Calculated properties

When Al2Si3O8F2 (P1) is calculated with r2SCAN meta-GGA, the optical dielectric constant calculated with r2SCAN is 2.36.
When Tl3Zr2Br9 (P63/m) is calculated with r2SCAN meta-GGA, the optical dielectric constant calculated with r2SCAN is 4.75.
We ran r2SCAN meta-GGA on AgMnO4 (Cmcm) and found that its optical dielectric constant calculated with r2SCAN is 9.58.
When BP (F-43m) is measured, the electronic permittivity is 8.2 (zinc-blende). We ran r2SCAN meta-GGA on zinc-blende boron phosphide and found that its optical dielectric constant calculated with r2SCAN is 8.74.